DFT results

Compound & Symmetry & System & Method & Remark & Result \\
\hline
Pt$_8$YLa$_3$ & Cm, #8 & Hf$_{\mathrm{La}}$ (next to 4 La and 12 Pt), 1 in 9 & rev-vdW-DF2 & doubtful: the average over energy may be far from the value at the Fermi level itself, and can even change the other way & density of states within about 0.4 eV of the Fermi level 0.511 states/eV per atom \\
AuV$_8$Ta$_3$ & P3m1, #156 & - & LDA & - & density of states within about 0.4 eV of the Fermi level 1.056 states/eV per atom \\
GaAlNAs & Pmn21 & Sn substituting for Al, 1 in 8 & WC & - & density of states within about 0.4 eV of the Fermi level 0.120 states/eV per atom \\
Mo$_3$B$_2$ & P4/mbm, #127 & Ge$_{\mathrm{Mo}}$ (6-fold site), 8.33% Ge & HSE03 & - & density of states within about 0.4 eV of the Fermi level 0.415 states/eV per atom \\
ordered Hf$_{0.25}$Ti$_{0.75}$N & I4/mmm, #139 & Vac$_{\mathrm{Ti}}^{0}$ (site 2 of 2), 32-atom cell & GGA-PBEsol & - & density of states within about 0.4 eV of the Fermi level 0.368 states/eV per atom \\
ordered AlAs$_{0.5}$Sb$_{0.5}$ & Cm, #8 & Vac$_{\mathrm{Al}}^{0}$ (next to 2 Al, 4 As and 2 Sb), 32-atom cell & GGA-PBEsol & - & density of states within about 0.4 eV of the Fermi level 0.373 states/eV per atom \\
NbZr$_4$C$_5$ & I4/mmm, #139 & - & r2SCAN+rVV10 & - & density of states within about 0.4 eV of the Fermi level 0.206 states/eV per atom \\
Zr5Sb3Se & P63/mcm & P substituting for Sb, 1 in 12 & GGA-PBEsol & - & density of states within about 0.4 eV of the Fermi level 0.579 states/eV per atom \\
Al$_4$CuCo$_2$Ru & P4/mmm, #123 & - & GGA-PBEsol & - & density of states within about 0.4 eV of the Fermi level 0.365 states/eV per atom \\
Ta$_5$BGe$_3$ & P6$_3$/mcm, #193 & Vac$_{\mathrm{Ta}}^{0}$ (17-fold site), 36-atom cell & HSE03 & - & density of states within about 0.4 eV of the Fermi level 0.354 states/eV per atom \\
AlRu$_6$Ti$_5$ & Immm, #71 & - & MS-PBEl & - & density of states within about 0.4 eV of the Fermi level 0.305 states/eV per atom \\
SnCa$_4$P & P4/mmm, #123 & In$_{\mathrm{Sn}}$, 1 in 4 & HSE & - & density of states within about 0.4 eV of the Fermi level 0.309 states/eV per atom \\
beta-Nb2C & P-31m & B substituting for C (site 1 of 2), 16.7% B & r²SCAN & - & density of states within about 0.4 eV of the Fermi level 0.503 states/eV per atom \\
In$_2$Zn & Fm$\bar{3}$m, #225 & Sn$_{\mathrm{In}}$, 1 in 16 & HISS & doubtful & density of states within about 0.4 eV of the Fermi level 0.263 states/eV per atom \\
SnRh & P$\bar{3}$m1, #164 & - & HSE & - & density of states within about 0.4 eV of the Fermi level 0.339 states/eV per atom \\
ordered Ta$_{1.5}$Nb$_{2.5}$W$_3$ & Amm2, #38 & - & r²SCAN & - & density of states within about 0.4 eV of the Fermi level 0.804 states/eV per atom; energy of mixing from Ta4W3 and Nb4W3 in the I4/mmm structure 0.937 meV/atom \\
ordered Zr$_{2.5}$Ti$_{0.5}$Zn$_2$ & P4/mmm, #123 & - & HSE & - & density of states within about 0.4 eV of the Fermi level 0.560 states/eV per atom \\
ordered W$_{0.5}$Mo$_{0.5}$Pt & Pm, #6 & - & r²SCAN & - & density of states within about 0.4 eV of the Fermi level 0.736 states/eV per atom \\
W$_2$Ta$_2$SSe$_7$ & Pm, #6 & - & vdW-DF-cx & - & density of states within about 0.4 eV of the Fermi level 0.488 states/eV per atom \\
β-WB & Cmcm, #63 & vanadium-on-W substitution, 1 in 14 & GGA-PBEsol & - & density of states within about 0.4 eV of the Fermi level 0.386 states/eV per atom \\
BiGa$_3$ & P4mm, #99 & In$_{\mathrm{Bi}}$, 1 in 8 & GGA-PBEsol & doubtful: it relaxed to a cell whose proportions differ from the given one's by over 8% & density of states within about 0.4 eV of the Fermi level 0.450 states/eV per atom \\
MnCuBaSe$_3$ & Cmcm, #63 & - & GGA-PBEsol & - & density of states within about 0.4 eV of the Fermi level 0.391 states/eV per atom; spin polarisation near the Fermi level 75.61 %; largest spin moment on one atom 3.836 μB \\
Ir$_4$SeO$_7$ & P1, #1 & middle pair & HSE & - & density of states within about 0.4 eV of the Fermi level 0.369 states/eV per atom \\
ZrHfAsP & P6$_3$mc, #186 & Na$_{\mathrm{Zr}}$, 1 in 8 & HSE & - & density of states within about 0.4 eV of the Fermi level 0.279 states/eV per atom \\
Pt$_3$Ir & Pm$\bar{3}$m, #221 & Rh$_{\mathrm{Ir}}$, 1 in 8 & HISS & - & density of states within about 0.4 eV of the Fermi level 0.929 states/eV per atom \\
BaPdBiSb & P21/m & neutral Pd interstitial, 32-atom cell & HSE & - & density of states within about 0.4 eV of the Fermi level 0.320 states/eV per atom \\
Sc$_4$P$_3$S & Cmmm, #65 & - & vdW-DF3-opt2 & - & density of states within about 0.4 eV of the Fermi level 0.243 states/eV per atom \\
NiPtW$_6$ & P4/mmm, #123 & - & HSE12s & - & density of states within about 0.4 eV of the Fermi level 0.628 states/eV per atom \\
Ga$_2$In$_5$As$_2$Sb$_5$ & R3m, #160 & Vac$_{\mathrm{In}}^{0}$ (site 4 of 5), 42-atom cell & TM & - & density of states within about 0.4 eV of the Fermi level 0.216 states/eV per atom \\
InSc$_2$Mg & Fm$\bar{3}$m, #225 & Mg$_{\mathrm{Sc}}^{0}$, 32-atom cell & HSE & - & density of states within about 0.4 eV of the Fermi level 0.573 states/eV per atom \\
perovskite NiLaO$_3$ & R$\bar{3}$c, #167 & Bi$_{\mathrm{Ni}}$, 1 in 8 & optPBE-vdW & - & density of states within about 0.4 eV of the Fermi level 0.293 states/eV per atom \\
TiCr2 & Fd-3m & - & HSE & - & density of states within about 0.4 eV of the Fermi level 0.389 states/eV per atom \\